Simulation summary

1. a-InGaZnO4 (cooling rate 270 K/ps), Zn atom (neighbours O at 1.96, 1.99, 2.01 and 2.03 Å; H at 1.79 Å; nearest metal Ga at 3.06 Å; 1.79 Å from the defect) at interstitial H (charge 0; as H on metal; nearest metals Zn at 1.8 Å, Ga at 2.3 Å, Zn at 2.4 Å, Ga at 2.5 Å and Ga at 3.3 Å): LAK on r²SCAN geometries (remark: a learned potential made the glass; the structure isn't a minimum in HSE06; this form is never the stable one in HSE06) s-projected atomic spin population (PAW sphere) -0.003 electrons, l = 1 projected spin population in the atom's PAW augmentation sphere 0.006 electrons, d spin density integrated over the atom's PAW sphere 0.058 electrons